crystal & symmetry & theory & result \\
\hline
RbInCl2F2 & P4/mmm & r²SCAN+rVV10 & electron density-of-states effective mass 0.43 m0; smallest principal value of the conduction-band effective mass tensor 0.29 m0; effective electron mass mn* in the direction of largest mass 0.53 m0; vertical energy gap from the conduction band edge to the next band up 3.03 eV; hole density-of-states effective mass 1.79 m0; lowest hole effective mass in any crystal direction 0.71 m0 \\
Na2PbF6 & P-31m & r²SCAN+rVV10 & electron density-of-states effective mass 0.95 m0; smallest principal value of the conduction-band effective mass tensor 0.96 m0; effective electron mass mn* in the direction of largest mass 1.04 m0; vertical energy gap from the conduction band edge to the next band up 5.00 eV; hole density-of-states effective mass 27.76 m0; lowest hole effective mass in any crystal direction 5.35 m0 \\
TlAlF6 & P21/c & r²SCAN+rVV10 & electron density-of-states effective mass 0.71 m0; smallest principal value of the conduction-band effective mass tensor 0.71 m0; effective electron mass mn* in the direction of largest mass 0.76 m0; vertical energy gap from the conduction band edge to the next band up 1.22 eV; hole density-of-states effective mass 8.34 m0; lowest hole effective mass in any crystal direction 2.93 m0 \\
SrCd2Br6 & Pbcn & r2SCAN & electron density-of-states effective mass 0.32 m0; smallest principal value of the conduction-band effective mass tensor 0.33 m0; effective electron mass mn* in the direction of largest mass 0.34 m0; vertical energy gap from the conduction band edge to the next band up 0.55 eV; hole density-of-states effective mass 6.89 m0; lowest hole effective mass in any crystal direction 1.31 m0 \\
HgZn2F6 & P-31m & r²SCAN+rVV10 & electron density-of-states effective mass 0.44 m0; smallest principal value of the conduction-band effective mass tensor 0.45 m0; effective electron mass mn* in the direction of largest mass 0.46 m0; hole density-of-states effective mass 11.00 m0; lowest hole effective mass in any crystal direction 2.48 m0; mh* along the heaviest direction 2.62 m0 \\
TlSbF8 & P-1 & r2SCAN & electron density-of-states effective mass 0.79 m0; smallest principal value of the conduction-band effective mass tensor 0.75 m0; effective electron mass mn* in the direction of largest mass 0.84 m0; vertical energy gap from the conduction band edge to the next band up 3.23 eV; hole density-of-states effective mass 16.90 m0; lowest hole effective mass in any crystal direction 4.46 m0 \\
CaAl2O(BO3)2 & R32 & r²SCAN+rVV10 & electron density-of-states effective mass 0.54 m0; smallest principal value of the conduction-band effective mass tensor 0.49 m0; effective electron mass mn* in the direction of largest mass 0.58 m0; vertical energy gap from the conduction band edge to the next band up 2.08 eV; hole density-of-states effective mass 20.61 m0; lowest hole effective mass in any crystal direction 3.40 m0 \\
PbInF7 & P-1 & r²SCAN+rVV10 & electron density-of-states effective mass 0.52 m0; smallest principal value of the conduction-band effective mass tensor 0.48 m0; effective electron mass mn* in the direction of largest mass 0.58 m0; vertical energy gap from the conduction band edge to the next band up 1.94 eV; hole density-of-states effective mass 16.70 m0; lowest hole effective mass in any crystal direction 16.20 m0 \\
Cs2NaTlF6 & Fm-3m & r2SCAN & electron density-of-states effective mass 0.82 m0; smallest principal value of the conduction-band effective mass tensor 0.85 m0; effective electron mass mn* in the direction of largest mass 0.85 m0; vertical energy gap from the conduction band edge to the next band up 4.71 eV; hole density-of-states effective mass 32.75 m0; lowest hole effective mass in any crystal direction 17.31 m0 \\
PbB2TeO6 & R-3 & r²SCAN+rVV10 & electron density-of-states effective mass 2.14 m0; smallest principal value of the conduction-band effective mass tensor 0.74 m0; effective electron mass mn* in the direction of largest mass 1.79 m0; vertical energy gap from the conduction band edge to the next band up 0.82 eV; hole density-of-states effective mass 0.85 m0; lowest hole effective mass in any crystal direction 0.59 m0 \\